Calculations on Nb₂ON₂F (C2/m, #12) with r²SCAN yield a formation enthalpy of -1.93 eV atom⁻¹. Calculations on MoAgOF₅ (P1̄, #2) with the Bethe-Salpeter equation (on r2SCAN's bands) yield a S_1 exciton binding energy (BSE) of 1.430 eV, an E(first bright exciton) − E(S_1) of 542 meV, an offset above S_1 of the lowest singlet exciton that is not optically dark of 0.000 meV, a total oscillator strength density of the lowest-lying bright exciton of 0.15 per nm³, a first bright exciton's oscillator strength in its most strongly absorbed polarisation of 0.4 per nm³ and a singlet–triplet exchange splitting of the lowest exciton of 33.7 meV.